Calculated properties

Task: estimate the DD-RSH-CAM result for t-ZrO2.
Answer: calculated width of the largest electronic gap close to EF 6.804 eV and calculated occupied-unoccupied gap 6.804 eV
As measured, it has a band gap of 5.8 eV (tetragonal).

Task: estimate the DD-r²SCANH result for Sc4GaAl3N8 (Cm).
Answer: calculated width of the largest electronic gap close to EF 4.303 eV and calculated occupied-unoccupied gap 4.303 eV